Calculated properties

Interstitial Ag in alpha-quartz SiO2 in P3221 (in its lowest form at each charge) was studied in DD-r²SCAN (remark: not checked against measurements), where its lowest principal value of the elastic dipole (positive if it expands the crystal) (charge +1, Fermi level at the valence band top) equals 2.2 eV, its middle principal value of the elastic dipole (positive if it expands the crystal) (charge +1, Fermi level at the valence band top) equals 2.6 eV and its highest principal value of the elastic dipole (positive if it expands the crystal) (charge +1, Fermi level at the valence band top) equals 8.7 eV.
Within r2SCAN, a complex of a F dopant on a C site and a N dopant on a C site in 4H-SiC (minimum-energy configuration at every charge state) (remark: the pair may not be bound; not checked against measurements) is found to have a lowest principal value of the elastic dipole (positive if it expands the crystal) (charge +2, Fermi level at the valence band top) of -6.5 eV, a middle principal value of the elastic dipole (positive if it expands the crystal) (charge +2, Fermi level at the valence band top) of -0.2 eV and a highest principal value of the elastic dipole (positive if it expands the crystal) (charge +2, Fermi level at the valence band top) of 15.7 eV.
Within r2SCAN, a complex of a Ge dopant on a Ga site and the H interstitial in wurtzite GaN in P6_3mc, #186 (minimum-energy configuration at every charge state) (remark: not checked against measurements) is found to have a lowest principal value of the elastic dipole (positive if it expands the crystal) (charge 0) of 0.0 eV, a middle principal value of the elastic dipole (positive if it expands the crystal) (charge 0) of 2.6 eV and a highest principal value of the elastic dipole (positive if it expands the crystal) (charge 0) of 5.1 eV.
A Bi dopant on a Hf site in baddeleyite-type HfO2 (minimum-energy configuration at every charge state) was studied in DD-r²SCAN (remark: not checked against measurements), where its lowest principal value of the elastic dipole (positive if it expands the crystal) (charge +1, Fermi level at the valence band top) equals -0.9 eV, its middle principal value of the elastic dipole (positive if it expands the crystal) (charge +1, Fermi level at the valence band top) equals 4.4 eV and its highest principal value of the elastic dipole (positive if it expands the crystal) (charge +1, Fermi level at the valence band top) equals 5.8 eV.
Within HSE06, a complex of a P dopant on a Si site and a N-site vacancy in beta-Si3N4 in P6_3/m, #176 (minimum-energy configuration at every charge state) (remark: not checked against measurements) is found to have a lowest principal value of the elastic dipole (positive if it expands the crystal) (charge 0) of -17.6 eV, a middle principal value of the elastic dipole (positive if it expands the crystal) (charge 0) of -8.1 eV and a highest principal value of the elastic dipole (positive if it expands the crystal) (charge 0) of 8.4 eV.
Within r2SCAN, N on Si's site next to interstitial O in diamond cubic Si in Fd-3m (in its lowest form at each charge) is found to have a lowest principal value of the elastic dipole (positive if it expands the crystal) (charge +1, Fermi level at the valence band top) of -14.0 eV, a middle principal value of the elastic dipole (positive if it expands the crystal) (charge +1, Fermi level at the valence band top) of -12.5 eV and a highest principal value of the elastic dipole (positive if it expands the crystal) (charge +1, Fermi level at the valence band top) of -0.4 eV.
A Hf dopant on an Al site in w-AlN (minimum-energy configuration at every charge state) was studied in HSE06 (remark: not checked against measurements), where its lowest principal value of the elastic dipole (positive if it expands the crystal) (charge 0) equals 11.1 eV, its middle principal value of the elastic dipole (positive if it expands the crystal) (charge 0) equals 12.8 eV and its highest principal value of the elastic dipole (positive if it expands the crystal) (charge 0) equals 14.2 eV.
The Pt interstitial in InGaZnO4 in P2/m, #10 (cation-ordered structure, lowest-energy configuration along the migration path) was studied in r2SCAN (remark: a rival form or path lies close; not checked against measurements), where its lowest principal value of the elastic dipole (positive if it expands the crystal) (charge +2, Fermi level at the valence band top) equals 19.6 eV, its middle principal value of the elastic dipole (positive if it expands the crystal) (charge +2, Fermi level at the valence band top) equals 25.3 eV and its highest principal value of the elastic dipole (positive if it expands the crystal) (charge +2, Fermi level at the valence band top) equals 34.1 eV.
Within HSEsol, a Mg dopant on an Al site in θ-Al2O3 in C2/m, #12 (minimum-energy configuration at every charge state) (remark: the supercell may bias an open shell's anisotropy; not checked against measurements) is found to have a lowest principal value of the elastic dipole (positive if it expands the crystal) (charge +1, Fermi level at the valence band top) of 4.1 eV, a middle principal value of the elastic dipole (positive if it expands the crystal) (charge +1, Fermi level at the valence band top) of 10.7 eV and a highest principal value of the elastic dipole (positive if it expands the crystal) (charge +1, Fermi level at the valence band top) of 12.7 eV.
Within r2SCAN, a complex of the H interstitial and a native O interstitial in beta-Ga2O3 (minimum-energy configuration at every charge state) (remark: the pair may not be bound; the supercell may bias an open shell's anisotropy; not checked against measurements) is found to have a lowest principal value of the elastic dipole (positive if it expands the crystal) (charge +2, Fermi level at the valence band top) of 7.7 eV, a middle principal value of the elastic dipole (positive if it expands the crystal) (charge +2, Fermi level at the valence band top) of 14.0 eV and a highest principal value of the elastic dipole (positive if it expands the crystal) (charge +2, Fermi level at the valence band top) of 18.4 eV.
A complex of an O-site vacancy and the H interstitial in cubic Sc2O3 in Ia-3, #206 (minimum-energy configuration at every charge state) was studied in DD-r²SCAN (remark: not checked against measurements), where its lowest principal value of the elastic dipole (positive if it expands the crystal) (charge -1, Fermi level at the valence band top) equals 1.8 eV, its middle principal value of the elastic dipole (positive if it expands the crystal) (charge -1, Fermi level at the valence band top) equals 2.7 eV and its highest principal value of the elastic dipole (positive if it expands the crystal) (charge -1, Fermi level at the valence band top) equals 5.6 eV.
A Zn dopant on a Cu site in cuprite Cu2O (minimum-energy configuration at every charge state) was studied in DD-r²SCAN (remark: the supercell may bias an open shell's anisotropy; not checked against measurements), where its lowest principal value of the elastic dipole (positive if it expands the crystal) (charge 0) equals 0.9 eV, its middle principal value of the elastic dipole (positive if it expands the crystal) (charge 0) equals 1.7 eV and its highest principal value of the elastic dipole (positive if it expands the crystal) (charge 0) equals 2.8 eV.